Simulation summary

Formula; Space group; System; Method; Minimum Cd–Cd separation [Å]
Sr6Y3CdAg5; Pmc2_1; middle dopant–dopant configuration; r²SCAN; 4.541
Ti4Si2CdSb5; Cm; far pair; r²SCAN; 5.320
ordered Mg0.25Zn0.625Cd0.125Se; P-42m; middle dopant–dopant configuration; HSE; 5.808
Ru2Co2Cu4Al7Cd; Imm2; middle dopant–dopant configuration; r²SCAN; 4.151
V8CdIr7; C2/m; far pair; r²SCAN; 4.596
CdIn7Se8; P-6m2; close pair; r2SCAN+D3(BJ); 4.636
Ta5CdSe12; P3; closely spaced impurity pair; rVV10; 3.531
Ta5CdS12; P31m; middle pair; r2SCAN+D3(BJ); 7.359